[DFT-r2SCAN] Sr4MnTi3O12 (space group Im-3m, no. 229): shear modulus = 125 GPa, Young's modulus = 307 GPa
[DFT-PBEsol] LiPr2Ir2 (space group Immm, no. 71): shear modulus = 29 GPa, Young's modulus = 77 GPa
[r2SCAN+rVV10] Er2CoGe6 (space group Cmce, no. 64): shear modulus = 71 GPa, Young's modulus = 174 GPa
[DFT-r2SCAN] Nb5Ga2Sb (space group I4/mcm, no. 140): shear modulus = 104 GPa, Young's modulus = 260 GPa